Calculated properties

At the DFT-r2SCAN level, the MnPd4Zn(010) surface [P21/m] (6.2 Å film) (remark: not the ground state) shows a vacuum work function of 4.61 eV.
At the WC level, the (010) surface of Hf2Ta3C5 [Immm] (6.8 Å film) shows a vacuum work function of 3.35 eV.
At the PW91 level, the IrNiSi2(110) surface [Pmc21] (8.7 Å film) shows a vacuum work function of 4.63 eV.
According to DFT-r2SCAN, the CoCuSi4(11-20) surface [R-3m] (5.8 Å film) has a vacuum work function of 5.03 eV.